1. monoclinic Ru2Pt [C2/c, No. 15]: HSE06 average DOS within approximately ±0.2 eV of the Fermi level 0.751 states/eV per atom
2. trigonal ZnTaF6 [P312, No. 149]: r2SCAN+rVV10 (remark: doubtful: a missing or small moment may come from starting with too little spin, or none) average DOS within approximately ±0.2 eV of the Fermi level 1.304 states/eV per atom
3. monoclinic HfTeSe [C2/m, No. 12], 6 GPa: HSE06+D3(BJ) average DOS within approximately ±0.2 eV of the Fermi level 0.119 states/eV per atom
4. orthorhombic WV2Ru5 [Fmm2, No. 42]: BEEF-vdW average DOS within approximately ±0.2 eV of the Fermi level 1.046 states/eV per atom
5. hexagonal beryllium [P6_3/mmc, No. 194], +1.8% shear, axes [0001] and [11-20]: PBEsol+D3(BJ) average DOS within approximately ±0.2 eV of the Fermi level 0.068 states/eV per atom, direction-averaged Drude plasma frequency 5.801 eV, directionally averaged resistivity–mean free path product 18.68 10⁻¹⁶ Ω m², E_strain 1.427 meV per atom, shear component of the stress tensor 3.369 GPa
6. Hf2Ni [I4/mcm]: LDA average DOS within approximately ±0.2 eV of the Fermi level 0.959 states/eV per atom
7. NdIrSi3 [I4mm], on the lattice of NdCoSi3: PBEsol average DOS within approximately ±0.2 eV of the Fermi level 1.056 states/eV per atom, spin polarization ratio near the Fermi energy 74.03 %, largest local spin magnetic moment μ_spin 3.095 μ_B
8. cubic MgAuIn [F-43m, No. 216]: SOGGA average DOS within approximately ±0.2 eV of the Fermi level 0.384 states/eV per atom, average vF 10.96 10⁵ m/s, modulus of rigidity (Hill average) 22.16 GPa, VRH-averaged elastic modulus E 60.57 GPa, C11 104.1 GPa, C12 61.60 GPa
9. ScLu3Zr2 [P-62m]: PBEsol average DOS within approximately ±0.2 eV of the Fermi level 1.464 states/eV per atom, modulus of rigidity (Hill average) 39.51 GPa, VRH-averaged elastic modulus E 98.85 GPa, C11 121.1 GPa, C12 35.82 GPa, C13 38.78 GPa
10. monoclinic Cd2ScPd2 [C2/m, No. 12]: HSE12 average DOS within approximately ±0.2 eV of the Fermi level 0.321 states/eV per atom
11. HfNb2Pt [P42/mmc], on the lattice of TiNb2Pt: rSCAN average DOS within approximately ±0.2 eV of the Fermi level 0.604 states/eV per atom
12. L12 TaRh3 [Pm-3m], +2.4% uniaxial strain along [001], other dimensions held: r2SCAN+rVV10 average DOS within approximately ±0.2 eV of the Fermi level 0.504 states/eV per atom, average vF 5.404 10⁵ m/s, E_strain 11.26 meV per atom, stress along the uniaxial loading direction (positive for tension) 10.38 GPa
13. Ga2PSb [C2/m]: optB86b-vdW average DOS within approximately ±0.2 eV of the Fermi level 0.433 states/eV per atom, average vF 9.109 10⁵ m/s
14. tetragonal Au2Cu3 [I4/mmm, No. 139], 6 GPa: HSE06 average DOS within approximately ±0.2 eV of the Fermi level 0.222 states/eV per atom
15. tetragonal Ti4PtLi [P4/mmm, No. 123], (110) in-plane biaxial strain of -2.4%: LDA average DOS within approximately ±0.2 eV of the Fermi level 0.584 states/eV per atom
16. tetragonal RhPd [P4/mmm, No. 123], fixed RhNi cell: r2SCAN average DOS within approximately ±0.2 eV of the Fermi level 1.157 states/eV per atom, average vF 4.860 10⁵ m/s, direction-averaged Drude plasma frequency 9.631 eV, Drude plasma frequency for light polarized in the basal plane 9.604 eV, Drude plasma energy ħω_p along the c axis 9.685 eV, directionally averaged resistivity–mean free path product 3.590 10⁻¹⁶ Ω m²
17. rhombohedral FePbF6 [R-3, No. 148]: LDA average DOS within approximately ±0.2 eV of the Fermi level 0.250 states/eV per atom, spin polarization ratio near the Fermi energy 99.91 %, largest local spin magnetic moment μ_spin 3.357 μ_B
18. rhombohedral Ti2Au2C [R-3m, No. 166]: LDA average DOS within approximately ±0.2 eV of the Fermi level 0.484 states/eV per atom
19. Lu4SnN2S [P-6m2]: HSEsol average DOS within approximately ±0.2 eV of the Fermi level 0.237 states/eV per atom
20. tetragonal LaIrSiP [P4/nmm, No. 129]: HSE06 average DOS within approximately ±0.2 eV of the Fermi level 0.277 states/eV per atom
21. monoclinic NbMoGe4 [C2/m, No. 12]: HSE06 average DOS within approximately ±0.2 eV of the Fermi level 0.248 states/eV per atom
22. tetragonal Ag3NiAl4 [P4/mmm, No. 123]: HSE06 average DOS within approximately ±0.2 eV of the Fermi level 0.239 states/eV per atom
23. Zr4Mo [I4/m], on the lattice of Ti4Mo: WC average DOS within approximately ±0.2 eV of the Fermi level 1.075 states/eV per atom
24. orthorhombic MoPAs [Cmc2_1, No. 36], (001) in-plane biaxial strain of -2.25%: HSE06 average DOS within approximately ±0.2 eV of the Fermi level 0.098 states/eV per atom, E_strain 18.91 meV per atom, mean in-plane normal stress in the tension-positive convention -8.960 GPa